Simulation summary

1. zinc orthotitanate (P4₃22), -1.5% biaxial strain in the (001) plane: PET-OMat-S (machine-learned potential) energy relative to the unstrained cell 2.957 meV/atom, mean in-plane stress, positive in tension -2.862 GPa
2. quartz-type germanium dioxide, +0.75% uniaxial strain along [1-100]: r2SCAN energy relative to the unstrained cell 0.046 meV/atom, uniaxial stress, positive in tension 0.372 GPa
3. CoOs₄Hf₅ (P4/mmm), +3% biaxial strain in the (001) plane, other dimensions held: PBEsol energy relative to the unstrained cell 46.67 meV/atom, mean in-plane stress, positive in tension 14.25 GPa
4. Al₄NiRh₂ (R-3m), -3% biaxial strain in the (0001) plane: SevenNet-l3i5 (machine-learned potential) energy relative to the unstrained cell 17.46 meV/atom, mean in-plane stress, positive in tension -6.506 GPa
5. Sn₂NiCuAg₄ (Pm), -1% uniaxial strain along [100]: PET-OMat-S (machine-learned potential) energy relative to the unstrained cell 0.170 meV/atom, uniaxial stress, positive in tension -0.311 GPa
6. GaAlIn₂Ni₁₂ (I4/mmm), -2.4% biaxial strain in the (001) plane: PET-OMat-S (machine-learned potential) energy relative to the unstrained cell 8.273 meV/atom, mean in-plane stress, positive in tension -4.836 GPa
7. ReMo₂S₄Se₂ (Cm), +1.5% biaxial strain in the (001) plane, other dimensions held: r2SCAN+D3(BJ) energy relative to the unstrained cell 1.452 meV/atom, mean in-plane stress, positive in tension 1.109 GPa
8. PdHfSi (Pnma), +1.5% biaxial strain in the (001) plane: PBEsol energy relative to the unstrained cell 6.998 meV/atom, mean in-plane stress, positive in tension 4.726 GPa